First-principles data

An O atom (neighbours In at 2.10 Å (which has 6 O), In at 2.19 Å (6 O), In at 2.34 Å (6 O), In at 2.38 Å (6 O)) in amorphous In-Ga oxide (In:Ga = 2:1) (defect-free, quenched sample 7, 1 eV broadening, energy scale calibrated to ZnO's measured peak) was studied in r²SCAN with half a core hole (remark: not checked against measurements; a learned potential made the glass), where its O K-edge σ_abs at peak 1 of 4 equals 1.31 Mb, its O K-edge XAS peak cross-section (peak 2 of 4) equals 0.93 Mb, its O K-edge XANES intensity at the top of peak 3 of 4 (as a cross section) equals 0.87 Mb and its peak absorption cross section σ_peak at the oxygen K edge (4th peak out of 4) equals 0.35 Mb.
Within r²SCAN with half a core hole, an O atom (neighbours In at 2.04 Å (which has 5 O), In at 2.10 Å (5 O), In at 2.11 Å (5 O), In at 2.44 Å (7 O)) in amorphous phase of In-Ga-Zn-O with 4:1:1 cation stoichiometry (defect-free, quenched sample 7, rearranged to a lower form, 1 eV broadening, energy scale calibrated to ZnO's measured peak) (remark: not checked against measurements; a learned potential made the glass) is found to have an O K-edge σ_abs at peak 1 of 2 of 1.05 Mb and an O K-edge XAS peak cross-section (peak 2 of 2) of 0.98 Mb.
Within r²SCAN with half a core hole, an O atom (neighbours Ga at 1.94 Å (which has 5 O), Zn at 2.04 Å (4 O), Zn at 2.13 Å (4 O), In at 2.16 Å (4 O); 2.65 Å from the defect) at an O vacancy (charge 0; the missing O was bonded to 3 In and 1 Zn; nearest metals In at 1.8 Å, In at 2.0 Å, Zn at 2.1 Å, In at 2.6 Å and Ga at 3.3 Å) in amorphous phase of In-Ga-Zn-O with 2:1:1 cation stoichiometry (1 eV broadening, energy scale calibrated to ZnO's measured peak) (remark: not checked against measurements; a learned potential made the glass) is found to have an O K-edge σ_abs at peak 1 of 4 of 1.12 Mb, an O K-edge XAS peak cross-section (peak 2 of 4) of 0.92 Mb, an O K-edge XANES intensity at the top of peak 3 of 4 (as a cross section) of 0.51 Mb and a peak absorption cross section σ_peak at the oxygen K edge (4th peak out of 4) of 0.69 Mb.
An O atom (neighbours Ga at 1.93 Å (which has 4 O), Ga at 1.95 Å (5 O), Ga at 1.95 Å (3 O), Zn at 2.37 Å (6 O); 2.67 Å from the defect) at an O vacancy (charge 0; the missing O was bonded to 3 Ga; nearest metals Ga at 1.5 Å, Ga at 1.6 Å, Ga at 2.8 Å, Ga at 3.1 Å and Ga at 3.7 Å) in gallium zinc oxide (amorphous, 5 Ga per 1 Zn) (1 eV broadening, energy scale calibrated to ZnO's measured peak) was studied in r²SCAN with a full core hole (remark: not checked against measurements; a learned potential made the glass), where its O K-edge σ_abs at peak 1 of 3 equals 1.32 Mb, its O K-edge XAS peak cross-section (peak 2 of 3) equals 0.89 Mb and its O K-edge XANES intensity at the top of peak 3 of 3 (as a cross section) equals 0.87 Mb.
Within LAK with a full core hole on r²SCAN geometries, an O atom (neighbours Ga at 1.80 Å (which has 4 O), Ga at 1.83 Å (4 O), In at 2.22 Å (4 O); 3.0 Å from the defect) at an O vacancy (charge 0; the missing O was bonded to 1 In and 3 Ga; nearest metals In at 1.8 Å, Ga at 1.9 Å, Ga at 2.3 Å, Ga at 2.3 Å and Ga at 3.2 Å) in indium gallium oxide (amorphous, 1 In per 2 Ga) (1 eV broadening, energy scale calibrated to ZnO's measured peak) (remark: not checked against measurements; a learned potential made the glass) is found to have an O K-edge σ_abs at peak 1 of 4 of 0.83 Mb, an O K-edge XAS peak cross-section (peak 2 of 4) of 0.98 Mb, an O K-edge XANES intensity at the top of peak 3 of 4 (as a cross section) of 0.51 Mb and a peak absorption cross section σ_peak at the oxygen K edge (4th peak out of 4) of 0.42 Mb.
An O atom (neighbours Ga at 1.87 Å (which has 4 O), Zn at 1.96 Å (4 O), Zn at 1.99 Å (4 O), Ga at 2.21 Å (5 O)) in gallium zinc oxide (amorphous, 1 Ga per 5 Zn) (defect-free, quenched sample 6, 1 eV broadening, energy scale calibrated to ZnO's measured peak) was studied in r²SCAN with a full core hole (remark: not checked against measurements; a learned potential made the glass), where its O K-edge σ_abs at peak 1 of 3 equals 1.10 Mb, its O K-edge XAS peak cross-section (peak 2 of 3) equals 0.62 Mb and its O K-edge XANES intensity at the top of peak 3 of 3 (as a cross section) equals 0.38 Mb.
The mean spectrum of 8 random O atoms in gallium zinc oxide (amorphous, 2 Ga per 1 Zn) (defect-free, quenched sample 2, 1 eV broadening, energy scale calibrated to ZnO's measured peak) was studied in r²SCAN with half a core hole (remark: not checked against measurements; a learned potential made the glass), where its absorption cross-section at the only O K-edge peak equals 1.09 Mb.
Within r²SCAN with half a core hole, an O atom (neighbours Zn at 1.96 Å (which has 4 O), Zn at 1.97 Å (4 O), Zn at 1.99 Å (4 O), Zn at 2.04 Å (4 O)) in indium zinc oxide (amorphous, 1 In per 2 Zn) (defect-free, quenched sample 2, rearranged to a lower form, 1 eV broadening, energy scale calibrated to ZnO's measured peak) (remark: not checked against measurements; a learned potential made the glass) is found to have an O K-edge σ_abs at peak 1 of 2 of 1.23 Mb and an O K-edge XAS peak cross-section (peak 2 of 2) of 0.73 Mb.
Within r²SCAN with a full core hole, an O atom (neighbours Ga at 1.84 Å (which has 4 O), Ga at 1.84 Å (5 O), In at 2.21 Å (6 O)) in amorphous phase of In-Ga-Zn-O with 2:3:1 cation stoichiometry (defect-free, quenched sample 2, 1 eV broadening, energy scale calibrated to ZnO's measured peak) (remark: not checked against measurements; a learned potential made the glass) is found to have an O K-edge σ_abs at peak 1 of 3 of 1.27 Mb, an O K-edge XAS peak cross-section (peak 2 of 3) of 0.81 Mb and an O K-edge XANES intensity at the top of peak 3 of 3 (as a cross section) of 0.78 Mb.
Within LAK with a full core hole on r²SCAN geometries, an O atom (neighbours Ga at 1.84 Å (which has 4 O), Zn at 2.02 Å (4 O), In at 2.03 Å (4 O); 3.01 Å from the defect) at an O vacancy (charge 0; the missing O was bonded to 1 In and 2 Zn; nearest metals Zn at 1.7 Å, Zn at 1.7 Å, In at 2.5 Å, Ga at 3.6 Å and Zn at 3.6 Å) in non-crystalline InGaZnO4 formed by cooling at 270 kelvin per picosecond (1 eV broadening, energy scale calibrated to ZnO's measured peak) (remark: not checked against measurements; a learned potential made the glass) is found to have an O K-edge σ_abs at peak 1 of 5 of 0.38 Mb, an O K-edge XAS peak cross-section (peak 2 of 5) of 1.16 Mb, an O K-edge XANES intensity at the top of peak 3 of 5 (as a cross section) of 0.62 Mb, a peak absorption cross section σ_peak at the oxygen K edge (4th peak out of 5) of 0.57 Mb and a peak absorption cross section σ_peak at the oxygen K edge (5th peak out of 5) of 0.47 Mb.
An O atom (of a hydroxyl; neighbours Ga at 1.90 Å (which has 4 O), Ga at 2.24 Å (5 O), Zn at 2.28 Å (4 O); H at 0.979 Å; 0.98 Å from the defect) at interstitial H (charge +1; as a hydroxyl; nearest metals Ga at 2.4 Å, Zn at 2.5 Å, Zn at 2.5 Å, Zn at 2.7 Å and Zn at 2.7 Å) in amorphous Ga-Zn oxide (Ga:Zn = 1:2) (1 eV broadening, energy scale calibrated to ZnO's measured peak) was studied in r²SCAN with half a core hole (remark: not checked against measurements; a learned potential made the glass; includes a lasting rearrangement of the glass), where its absorption cross-section at the only O K-edge peak equals 1.73 Mb.
An O atom (neighbours Ga at 1.84 Å (which has 4 O), Ga at 1.91 Å (4 O), Ga at 2.01 Å (3 O); 2.95 Å from the defect) at an O vacancy (charge 0; the missing O was bonded to 3 Ga; nearest metals Ga at 1.4 Å, Ga at 1.5 Å, Ga at 2.3 Å, Ga at 3.3 Å and Ga at 3.3 Å) in a-Ga2O3 (1 eV broadening, energy scale calibrated to ZnO's measured peak) was studied in r²SCAN with a full core hole (remark: not checked against measurements; a learned potential made the glass), where its O K-edge σ_abs at peak 1 of 3 equals 1.30 Mb, its O K-edge XAS peak cross-section (peak 2 of 3) equals 0.72 Mb and its O K-edge XANES intensity at the top of peak 3 of 3 (as a cross section) equals 0.66 Mb.